First-principles data

| formula | system | functional | remark | result |
|---|---|---|---|---|
| clean (111) surface of iridium | O atom (in C5O5W; bonded to C; O-C 1.17 Å; one of 2 alike) of the adsorbed product of the step W(CO)6 → W(CO)5* + CO*, 0.98 nm⁻² coverage | r2SCAN ΔSCF on r2SCAN+rVV10 geometries | its lab check passed, but had no case like this; the product may have lower forms | EB(O 1s) (EF = 0, calibrated to one experimental line) 530.83 eV |
| bare alpha-Al2O3 (1-102) | surface O atom (bonded to 3 Al, and to C of the adsorbate; 0.2 Å above the adsorbate-free surface's top heavy atom) beside intact adsorbed acetic acid, 0.82 nm⁻² coverage | HSE06 ΔSCF on r2SCAN+rVV10 geometries | at best metastable, as a reacted form is lower | binding energy Eb of the oxygen 1s level with respect to the vacuum level of the surface without adsorbates (calibrated to one measured line) 537.29 eV; O 1s chemical shift referenced to the substrate's own O 1s line 1.38 eV |
| fluorinated wurtzite ZnO(10-10) (F coverage 11.9 nm⁻²) | surface O atom (bonded to O and 2 Zn; 2.2 Å below the adsorbate-free surface's top heavy atom; one of 2 alike) beside reacted F2 (split into 2 × F (on Zn)), 0.75 nm⁻² coverage | r2SCAN ΔSCF on r2SCAN+rVV10 geometries | its lab check passed, but had no case like this; the surface is metastable, as it has a lower form; other products may be lower; less sure, as electrons probably drifted into a level that the hole pulls down | binding energy Eb of the oxygen 1s level with respect to the vacuum level of the surface without adsorbates (calibrated to one measured line) 538.63 eV; O 1s chemical shift referenced to the substrate's own O 1s line 1.46 eV; final-state (screening) contribution to the O 1s binding energy shift from the substrate line 0.60 eV |
| hydroxylated m-HfO2(-111) with 2.3 terminal OH, 2.3 bridging OH and 2.3 H2O per nm² | O atom (bonded to Ru, and to Hf of the surface) of intact adsorbed RuO4, 0.76 nm⁻² coverage | r2SCAN ΔSCF on r2SCAN+rVV10 geometries | its lab check passed, but had no case like this; a bond of the surface opens; less sure, as electrons probably drifted into a level that the hole pulls down | binding energy Eb of the oxygen 1s level with respect to the vacuum level of the surface without adsorbates (calibrated to one measured line) 535.20 eV; O 1s chemical shift referenced to the substrate's own O 1s line 0.46 eV; final-state (screening) contribution to the O 1s binding energy shift from the substrate line -0.96 eV |
| bare rutile-phase TiO2 (110) substrate | surface O atom (bonded to 2 Ti, and to Mo of the adsorbate; 0.1 Å above the adsorbate-free surface's top heavy atom) beside reacted MoO2Cl2 (split into ClMoO2 (on O and Ti) and Cl (on Ti)), 0.87 nm⁻² coverage | PBEsol ΔSCF on r2SCAN+rVV10 geometries | its lab check passed, but had no case like this; other products may be lower | binding energy Eb of the oxygen 1s level with respect to the vacuum level of the surface without adsorbates (calibrated to one measured line) 537.01 eV; O 1s chemical shift referenced to the substrate's own O 1s line 0.89 eV |
| hydroxylated α-cristobalite SiO2(101) (single silanols, 4.9 OH/nm²) | surface O atom (bonded to H and Si, and to Zr of the adsorbate; 0.1 Å above the adsorbate-free surface's top heavy atom) beside the adsorbed product of the step O-Zr(NMe2)3* + H → O-Zr(NMe2)2(NMeCH2)* + H2 (earlier: Zr(NMe2)4 binds at O-H and loses NMe2 as HNMe2), 0.61 nm⁻² coverage | PBEsol ΔSCF on r2SCAN+rVV10 geometries | its lab check passed, but had no case like this; the product may have lower forms | binding energy Eb of the oxygen 1s level with respect to the vacuum level of the surface without adsorbates (calibrated to one measured line) 538.87 eV; O 1s chemical shift referenced to the substrate's own O 1s line 0.92 eV |
| bare 4H-SiC(11-20) | O atom (in OH; bonded to H, and to Si of the surface) of reacted H2O (split into OH (on Si) and H (on C)), coverage 0.93 per nm² | r2SCAN ΔSCF on r2SCAN+rVV10 geometries | other products may be lower | binding energy Eb of the oxygen 1s level with respect to the vacuum level of the surface without adsorbates (calibrated to one measured line) 536.54 eV |
| germanium (100) surface (2×1) whose dimers each carry one hydrogen atom and one OH group, with all the groups on the same side of the row | surface O atom (bonded to H and Ge, and to Ga of the adsorbate; 0.1 Å below the adsorbate-free surface's top heavy atom) beside the adsorbed product of the step O-H* + GaMe3 → O-GaMe2* + CH4, 0.78 nm⁻² coverage | HSE06 ΔSCF on r2SCAN+rVV10 geometries | its lab check passed, but had no case like this; the product may have lower forms | binding energy Eb of the oxygen 1s level with respect to the vacuum level of the surface without adsorbates (calibrated to one measured line) 536.89 eV |
| hydroxylated (-111) surface of monoclinic ZrO2 with 4.5 bridging OH groups per nm² | surface O atom (bonded to Zr, and to Zr of the adsorbate; accepting an H bond from O; 0.4 Å above the adsorbate-free surface's top heavy atom) beside the adsorbed product of the step O-Zr(NMe2)3* → O-Zr(NMe2)(NMeCH2)* + HNMe2 (earlier: Zr(NMe2)4 binds at O-H and loses NMe2 as HNMe2), 0.75 nm⁻² coverage | r2SCAN ΔSCF on r2SCAN+rVV10 geometries | its lab check passed, but had no case like this; the product may have lower forms | binding energy Eb of the oxygen 1s level with respect to the vacuum level of the surface without adsorbates (calibrated to one measured line) 534.38 eV; O 1s chemical shift referenced to the substrate's own O 1s line -0.28 eV; ΔBE_initial(O 1s) vs. substrate peak -0.26 eV; final-state (screening) contribution to the O 1s binding energy shift from the substrate line -0.02 eV |
| hydroxylated rutile SnO2(110), with 4.7 terminal OH and 4.7 bridging OH per nm² | surface O atom (bonded to Sn, and to Sn of the adsorbate; 0.1 Å above the adsorbate-free surface's top heavy atom) beside the adsorbed product of the step O-H* + O-Sn(NMe2)3* → (O)2Sn(NMe2)2* + HNMe2 (earlier: Sn(NMe2)4 binds at O-H and loses NMe2 as HNMe2), coverage 0.78 per nm² | HSE06 ΔSCF on r2SCAN+rVV10 geometries | its lab check passed, but had no case like this; the product may have lower forms | binding energy Eb of the oxygen 1s level with respect to the vacuum level of the surface without adsorbates (calibrated to one measured line) 535.58 eV; O 1s chemical shift referenced to the substrate's own O 1s line -0.45 eV |
| clean (0001) surface of ruthenium | O atom (bonded to H and P; one of 2 alike) of intact adsorbed BuPO3H2, 0.63 nm⁻² coverage | PBEsol ΔSCF on r2SCAN+rVV10 geometries | its lab check passed, but had no case like this | EB(O 1s) (EF = 0, calibrated to one experimental line) 532.84 eV |
| bixbyite (Ia-3) Y2O3 with a hydroxylated (111) face carrying bridging OH at an areal density of 3.1 nm⁻² | O atom (in C2H5O; bonded to C, and to Y of the surface; accepting 2 H bonds from O) of reacted EtOH (split into C2H5O (on Y) and H (on O)), 0.52 nm⁻² coverage | r2SCAN ΔSCF on r2SCAN+rVV10 geometries | its lab check passed, but had no case like this; other products may be lower | binding energy Eb of the oxygen 1s level with respect to the vacuum level of the surface without adsorbates (calibrated to one measured line) 534.11 eV; O 1s chemical shift referenced to the substrate's own O 1s line 1.22 eV; ΔBE_initial(O 1s) vs. substrate peak 0.20 eV; final-state (screening) contribution to the O 1s binding energy shift from the substrate line 1.02 eV |